1. Y2Rh3Cu (space group R-3m), neutral Y vacancy, 24-atom cell: r2SCAN meta-GGA (remark: doubtful: the average over energy may be far from the value at the Fermi level itself, and can even change the other way) DOS within ~0.4 eV of EF 0.721 states/eV per atom
2. Fr2NaLiTe2 (space group P-4m2): HSE06 hybrid DFT energy relative to the composition-weighted average of FrNaTe and FrLiTe in their P4/nmm forms 17.80 meV per atom
3. NiGa3 (space group P42/mnm): HSE06 hybrid DFT calculated band-gap energy 0.00 eV
4. Bi3Sb3Se2Te7 (space group Cm), As substituting for Se (next to 1 Bi and 2 Sb), 1 in 6: rVV10 calculated occupied-unoccupied gap 0.000 eV
5. Pd9GaSn2 (space group P4/mmm): optB88-vdW B0 144 GPa
6. Sb2Se3 (space group P21/m), P substituting for Se (site 3 of 3), 1 in 24: r2SCAN meta-GGA (remark: doubtful: the cells may differ in a second way, such as a distortion that only some of them made, so their differences needn't come from the stated change) a-axis lattice constant 6.616 Å, length of lattice vector b 4.032 Å, c lattice constant 11.39 Å, average of the 5 shortest interatomic distances from the doping site 2.873 Å, relative change in mean atomic volume 1.007 %
7. Sc3Pt2Al (space group Immm): DFT (PBEsol) lowest zone-centre optic mode frequency (negative when imaginary) 57.38 cm⁻¹
8. W2SnS4Se2 (space group P1), Te substituting for S (site 4 of 4), 1 in 16: HSE06 hybrid DFT (remark: doubtful: it includes the strain energy of another functional's geometry) energy of substitution 0.70 eV